Computed values

hybrid DFT (HSE06) run on Sc₂Se₄Sn (space group #227) finished: calculated band gap Eg = 1.1 eV
DFT (r2SCAN) run on LaPt₅Si₃ (space group #63) finished: calculated band gap Eg = 0.0 eV
DFT (r2SCAN) run on Ca2YCu4Ge4 (space group Immm) finished: calculated band gap Eg = 0.0 eV
DFT (r2SCAN) run on O₄ScSr₂ (space group #139) finished: calculated band gap Eg = 0.0 eV
DFT (r2SCAN) run on Ba₄O₁₂Pu₃Y (space group #229) finished: calculated band gap Eg = 0.0 eV
DFT (r2SCAN) run on YCu2AgP2 (space group P-3m1) finished: calculated band gap Eg = 0.0 eV
hybrid DFT (HSE06) run on Li₂NpO₆Sc (space group #146) finished: calculated band gap Eg = 2.9 eV
hybrid DFT (HSE06) run on NiPd₂Pt₂ (space group #139) finished: calculated band gap Eg = 0.0 eV
hybrid DFT (HSE06) run on EuRbSe₃Zn (space group #63) finished: calculated band gap Eg = 0.5 eV
hybrid DFT (HSE06) run on CaO₄Tl₂ (space group #63) finished: calculated band gap Eg = 1.0 eV
hybrid DFT (HSE06) run on BaMgSnSr (space group #216) finished: calculated band gap Eg = 0.0 eV
hybrid DFT (HSE06) run on PdSe₂ (space group #12) finished: calculated band gap Eg = 0.0 eV; vs measured: PdSe2 (distorted pyrite-type orthorhombic, Pbca): band gap 0.4 eV
hybrid DFT (HSE06) run on C₆LaN₉ (space group #63) finished: calculated band gap Eg = 5.0 eV
r2SCAN+rVV10 run on Cl₆Cs₂CuLi (space group #139) finished: calculated band gap Eg = 0.7 eV
hybrid DFT (HSE06) run on K₂O₄TbTm (space group #10) (remark: 4f levels left out) finished: calculated band gap Eg = 5.5 eV
hybrid DFT (HSE06) run on O₅Rb₅U (space group #12) finished: calculated band gap Eg = 0.0 eV